Computed values

Q: What does DFT (r2SCAN) give for intermetallic YMnIn (P-62m, no. 189)?
A: The largest atomic magnetic moment is 4.26 Bohr magnetons, the magnetization is 0.26 T, the abs((N_↑ − N_↓)/(N_↑ + N_↓)) at E_F is 27 % and the E(lowest non-FM order) − E(FM) is -148 meV per magnetic atom.

Q: What does DFT (r2SCAN) give for intermetallic LaNi3Sn2 (P6/mmm, no. 191)?
A: The largest atomic magnetic moment is 0.32 Bohr magnetons, the magnetization is 0.11 T, the abs((N_↑ − N_↓)/(N_↑ + N_↓)) at E_F is 14 % and the E(lowest non-FM order) − E(FM) is 2 meV per magnetic atom.

Q: What does r²SCAN+U+rVV10 give for Hg3VO2F6 (R-3m, no. 166) (remark: the magnetic order is undecided)?
A: The largest atomic magnetic moment is 0.79 Bohr magnetons, the magnetization is 0.07 T and the E(lowest non-FM order) − E(FM) is 0.0 meV per magnetic atom.

Q: What does r²SCAN+U give for Ca3LaMn3O9 (P1)?
A: The largest atomic magnetic moment is 4.01 Bohr magnetons, the magnetization is 0.00 T and the E(lowest non-FM order) − E(FM) is -77 meV per magnetic atom.

Q: What does DFT (r2SCAN) give for cerium gallium aluminum silicide (Ce3GaAlSi4) (Amm2, no. 38) (remark: the magnetic order is undecided)?
A: The largest atomic magnetic moment is 0.94 Bohr magnetons, the magnetization is 0.06 T, the abs((N_↑ − N_↓)/(N_↑ + N_↓)) at E_F is 8 % and the E(lowest non-FM order) − E(FM) is -10 meV per magnetic atom.

Task: estimate the DFT-PBE result for manganese copper germanide (MnCu3Ge) (P4/nmm, no. 129).
Answer: largest atomic magnetic moment 3.29 Bohr magnetons, magnetization 0.00 T, abs((N_↑ − N_↓)/(N_↑ + N_↓)) at E_F 0.0 % and E(lowest non-FM order) − E(FM) -197 meV per magnetic atom

Q: What does DFT (r2SCAN) give for Na2Re2BAs2 (I4/mmm, no. 139)?
A: The largest atomic magnetic moment is 0.15 Bohr magnetons, the magnetization is 0.04 T, the abs((N_↑ − N_↓)/(N_↑ + N_↓)) at E_F is 21 % and the E(lowest non-FM order) − E(FM) is 0.9 meV per magnetic atom.

Q: What does DFT (r2SCAN) give for SrInCrO4 (Pnma) (remark: the magnetic order is undecided)?
A: The largest atomic magnetic moment is 2.45 Bohr magnetons, the magnetization is 0.41 T and the E(lowest non-FM order) − E(FM) is 0.0 meV per magnetic atom.